Calculated properties

amorphous InGaZnO4 of low density (4.75 g/cm³), O atom (neighbours Ga at 1.85 Å (which has 5 O), Zn at 1.88 Å (4 O), In at 2.09 Å (5 O); 2.77 Å from the defect) at an O vacancy holding one H (charge -1; as H on metal; the missing O was bonded to 2 In and 1 Ga; nearest metals Ga at 1.9 Å, In at 2.0 Å, In at 2.2 Å, Zn at 3.3 Å and Zn at 3.4 Å); r²SCAN (remark: not checked against measurements; a learned potential made the glass; the structure isn't a minimum in HSE06; metals trap two of the electrons, and in HSE06 such forms are almost never as stable as charge +1; without the cell's charged background, about 0.2 eV higher per unit of positive charge; with the core hole its sign may differ); initial-state O 1s core-level binding energy shift relative to the O average in the defect-free film -0.67 eV; ΔE_B(O 1s, initial state) with respect to the same site in the defect-free cell -1.28 eV